Computed values

| Formula | Space group | System | Functional | Remark | Result |
|---|---|---|---|---|---|
| Sr2CuSi | R3m, No. 160 | K atom occupying a Sr lattice site (site 2 of 2), 1 in 26 | HSE06 | - | DOS within ~0.4 eV of EF 0.517 states/eV per atom |
| RuPdAs | F-43m, No. 216 | neutral As self-interstitial, 48-atom cell | MS0 | - | DOS within ~0.4 eV of EF 0.356 states/eV per atom |
| AuSbTe2 | Cmmm, No. 65 | Bi atom occupying a Te lattice site, 1 in 16 | PBEsol | - | DOS within ~0.4 eV of EF 0.478 states/eV per atom |
| Ni3CuAl4 | Im-3m | - | r²SCAN+rVV10 | - | DOS within ~0.4 eV of EF 0.334 states/eV per atom |
| CoPtNi6 | P-6m2, No. 187 | neutral H at an interstitial site, 24-atom cell | PBEsol | - | DOS within ~0.4 eV of EF 1.437 states/eV per atom; spin polarization near the Fermi level -64.20 %; net spin magnetization integrated over the cell 17.45 Bohr magnetons; largest atomic spin magnetic moment 1.895 Bohr magnetons |
| CaRuPtSi2 | I-4m2, No. 119 | Ge atom occupying a Si lattice site, 1 in 10 | rMS-RPBEl | - | DOS within ~0.4 eV of EF 0.331 states/eV per atom |
| SrInSn4 | Immm, No. 71 | - | r²SCAN+SOC | - | DOS within ~0.4 eV of EF 0.405 states/eV per atom |
| NiAu7 | Fm-3m, No. 225 | neutral Au self-interstitial, 32-atom cell | LDA | doubtful: the average over energy may be far from the value at the Fermi level itself, and can even change the other way | DOS within ~0.4 eV of EF 0.473 states/eV per atom |
| dihafnium silicide (Hf2Si) | I4/mcm, No. 140 | - | r2SCAN | - | DOS within ~0.4 eV of EF 0.396 states/eV per atom |
| Nb4MoSi3 | C2/c, No. 15 | neutral Mo monovacancy, 32-atom cell | HSE06 | - | DOS within ~0.4 eV of EF 0.468 states/eV per atom |
| Zr3Pd2Zn | P4mm | Au substituting for Pd (13-fold site), 1 in 8 | LDA | - | DOS within ~0.4 eV of EF 0.780 states/eV per atom |
| MgLa14Bi | P4/mmm, No. 123 | neutral La monovacancy (site 3 of 5), 32-atom cell | HSE12 | - | DOS within ~0.4 eV of EF 1.071 states/eV per atom |
| La5Sn2Ge | Pbam | - | r²SCAN+rVV10 | - | DOS within ~0.4 eV of EF 0.903 states/eV per atom |
| Nb2CN | Imm2 | S substituting for N, 25% S | LAK | - | DOS within ~0.4 eV of EF 0.446 states/eV per atom |
| Si8C2Sn5Ge | Amm2, No. 38 | - | LDA | - | DOS within ~0.4 eV of EF 0.190 states/eV per atom |
| TiMnGe | Ima2, No. 46 | Hf atom occupying a Ti lattice site (11-fold site), 1 in 12 | PBEsol | - | DOS within ~0.4 eV of EF 0.754 states/eV per atom; spin polarization near the Fermi level -32.77 %; net spin magnetization integrated over the cell 14.53 Bohr magnetons; largest atomic spin magnetic moment 2.013 Bohr magnetons |